Pd(NH$_{3}$)$_{4}$Cl$_{2}$·4NH$_{3}$ in P2$_{1}$/c, no. 14; r2SCAN+rVV10; mean Bader effective charge Q$_{B}$ of Pd: 0.74 e; mean Bader effective charge Q$_{B}$ of N: -1.15 e; mean Bader effective charge Q$_{B}$ of H: 0.42 e; mean Bader effective charge Q$_{B}$ of Cl: -0.78 e